Simulation summary

Task: estimate the transition-state theory on ωB97M-V//r²SCAN+rVV10 result for the reaction C5H13O3Si* + H* → C5H14O3Si at a full inhibitor layer of trimethoxy(propyl)silane (bound by Si(nPr)(OMe)3 + H* → SiC5H13O2* + CH4O; 2.5 per nm²) on amorphous HfO2 with 6.7 OH per nm² (1.19 nm² cell) (remark: r2SCAN+rVV10 missed its lab check on layers' densities and losses; a higher saddle may lie on the way; one patch of a glass that a learned potential made).
Answer: Arrhenius activation energy of the forward reaction (250 °C) 1.22 eV, log10 of the rate constant of the forward reaction in s⁻¹ (250 °C) 2.5 and log10 of the reverse rate constant in s⁻¹ (250 °C) 12.3

Task: estimate the transition-state theory on HSE06-D3(BJ)//r²SCAN+rVV10 result for the reaction C6H4N3* + H* → benzotriazole at a full inhibitor layer of benzotriazole (bound by benzotriazole + OH* → C6H4N3* + H2O; 2.1 per nm²) on a-SiO$_2$ (4.1 OH/nm²) (lateral cell area: 1.45 nm²) (remark: r2SCAN+rVV10 missed its lab check on layers' densities and losses; one patch of a glass that a learned potential made; the saddle covers only part of the step; the slab has a lower form).
Answer: Arrhenius activation energy of the forward reaction (250 °C) 1.88 eV, log10 of the rate constant of the forward reaction in s⁻¹ (250 °C) -5.2 and log10 of the reverse rate constant in s⁻¹ (250 °C) 12.7

Task: estimate the transition-state theory on ωB97M-V//r²SCAN+rVV10 result for the reaction CHO2* + H* → HCOOH at a full inhibitor layer of HCOOH (bound by HCOOH + OH* → CHO2* + H2O; 4.5 per nm²) on a-Al$_2$O$_3$ (7.2 OH/nm²) (lateral cell area: 1.11 nm²) (remark: r2SCAN+rVV10 missed its lab check on layers' densities and losses; one patch of a glass that a learned potential made; other bonds change too; the slab has a lower form).
Answer: Arrhenius activation energy of the forward reaction (250 °C) 1.11 eV, log10 of the rate constant of the forward reaction in s⁻¹ (250 °C) 2.8, log10 of the reverse rate constant in s⁻¹ (250 °C) 11.5, Arrhenius activation energy of desorption of the gaseous product (250 °C) 0.42 eV and log10 of the rate constant of desorption of the gaseous product in s⁻¹ (250 °C) 12.5

Task: estimate the transition-state theory on rev-vdW-DF2//r²SCAN+rVV10 result for the reaction C5H7O2* + H* → Hacac at a full inhibitor layer of acetylacetone (enol) (bound by Hacac + NH2* → C5H7O2* + NH3; 3.4 per nm²) on a-Si$_3$N$_4$ with 4.3 NH$_2$/nm² and 4.3 NH/nm² (lateral cell area: 1.16 nm²) (remark: r2SCAN+rVV10 missed its lab check on layers' densities and losses; a higher saddle may lie on the way; from a constrained structure, not a true saddle; its edge-sharing tetrahedra may be unusually reactive; one patch of a glass that a learned potential made; the slab has a lower form; with estimated vibrations).
Answer: Arrhenius activation energy of the forward reaction (250 °C) 3.71 eV and log10 of the rate constant of the forward reaction in s⁻¹ (250 °C) -22.3

Q: What does transition-state theory on rev-vdW-DF2//r²SCAN+rVV10 give for the reaction C2H3O2* → CH3* + CO2 at a full inhibitor layer of acetic acid (bound by AcOH → C2H3O2* + ½ H2; 6.7 per nm²) on bare Cu(111) surface (lateral cell area: 1.48 nm²) (remark: r2SCAN+rVV10 missed its lab check on layers' densities and losses; a surface atom is also pulled from its site; with estimated vibrations)?
A: The Arrhenius activation energy of the forward reaction (250 °C) is 2.41 eV, the log10 of the rate constant of the forward reaction in s⁻¹ (250 °C) is -10.0 and the log10 of the reverse rate constant in s⁻¹ (250 °C) is 12.2.

Task: estimate the transition-state theory on rev-vdW-DF2//r²SCAN+rVV10 result for the reaction C4H7O2* → C4H7O* + O* at a full inhibitor layer of butanoic acid (bound by nPrCOOH → C4H7O2* + ½ H2; 6.3 per nm²) on bare Ru(0001) surface (lateral cell area: 1.57 nm²) (remark: r2SCAN+rVV10 missed its lab check on layers' densities and losses).
Answer: Arrhenius activation energy of the forward reaction (250 °C) 1.29 eV, log10 of the rate constant of the forward reaction in s⁻¹ (250 °C) 0.9 and log10 of the forward rate per site in s⁻¹, ignoring the reverse reaction (250 °C) 0.9

Task: estimate the transition-state theory on optB88-vdW//r²SCAN+rVV10 result for the reaction C2H5O* → C2H4 + O* + H* at a full inhibitor layer of ethanol (bound by EtOH + OH* → C2H5O* + H2O; 4.5 per nm²) on monoclinic ZrO$_2$($\bar{1}$11), hydroxylated (4.5 bridging OH per nm²) (lateral cell area: 1.33 nm²) (remark: r2SCAN+rVV10 missed its lab check on layers' densities and losses).
Answer: Arrhenius activation energy of the forward reaction (250 °C) 1.67 eV, log10 of the rate constant of the forward reaction in s⁻¹ (250 °C) -3.2, log10 of the reverse rate constant in s⁻¹ (250 °C) 4.5, Arrhenius activation energy of desorption of the gaseous product (250 °C) 0.29 eV and log10 of the rate constant of desorption of the gaseous product in s⁻¹ (250 °C) 12.9

Task: estimate the transition-state theory on optB88-vdW//r²SCAN+rVV10 result for the reaction C6H6N* + H* → aniline at a full inhibitor layer of aniline (bound by aniline + OH* → C6H6N* + H2O; 2.7 per nm²) on amorphous TiO2 with 4.1 OH per nm² (1.46 nm² cell) (remark: r2SCAN+rVV10 missed its lab check on layers' densities and losses; one patch of a glass that a learned potential made).
Answer: Arrhenius activation energy of the forward reaction (250 °C) 0.40 eV, log10 of the rate constant of the forward reaction in s⁻¹ (250 °C) 8.9, log10 of the reverse rate constant in s⁻¹ (250 °C) 6.6, Arrhenius activation energy of desorption of the gaseous product (250 °C) 1.34 eV and log10 of the rate constant of desorption of the gaseous product in s⁻¹ (250 °C) 5.2

Task: estimate the transition-state theory on optB88-vdW//r²SCAN+rVV10 result for the reaction C5H13O2Si* → C3H7* + C2H6O2Si* at a full inhibitor layer of trimethoxy(propyl)silane (bound by Si(nPr)(OMe)3 → SiC5H13O2* + CH2O* + ½ H2; 2.0 per nm²) on bare W(110) surface (lateral cell area: 1.48 nm²) (remark: r2SCAN+rVV10 missed its lab check on layers' densities and losses; an unconfirmed saddle; with estimated vibrations).
Answer: Arrhenius activation energy of the forward reaction (250 °C) 1.37 eV, log10 of the rate constant of the forward reaction in s⁻¹ (250 °C) 0.3 and log10 of the forward rate per site in s⁻¹, ignoring the reverse reaction (250 °C) 0.3

Q: What does transition-state theory on rev-vdW-DF2//r²SCAN+rVV10 give for the reaction C6H13* → C6H12 + H* at a full inhibitor layer of hexanethiol (bound by HexSH → C6H13* + S* + ½ H2; 2.6 per nm²) on bare Mo(110) (1.54 nm² cell) (remark: r2SCAN+rVV10 missed its lab check on layers' densities and losses)?
A: The Arrhenius activation energy of the forward reaction (250 °C) is 0.19 eV, the log10 of the rate constant of the forward reaction in s⁻¹ (250 °C) is 11.6, the log10 of the reverse rate constant in s⁻¹ (250 °C) is 10.8, the Arrhenius activation energy of desorption of the gaseous product (250 °C) is 1.14 eV and the log10 of the rate constant of desorption of the gaseous product in s⁻¹ (250 °C) is 7.8.

Task: estimate the transition-state theory on ωB97M-V//r²SCAN+rVV10 result for the reaction C5H7O2* + H* → Hacac at a full inhibitor layer of acetylacetone (enol) (bound by Hacac + OH* → C5H7O2* + H2O; 3.1 per nm²) on amorphous Ta2O5 with 4.7 OH per nm² (1.27 nm² cell) (remark: r2SCAN+rVV10 missed its lab check on layers' densities and losses; a higher saddle may lie on the way; one patch of a glass that a learned potential made; other bonds change too; the slab has a lower form).
Answer: Arrhenius activation energy of the forward reaction (250 °C) 1.33 eV, log10 of the rate constant of the forward reaction in s⁻¹ (250 °C) 0.5 and log10 of the reverse rate constant in s⁻¹ (250 °C) 12.8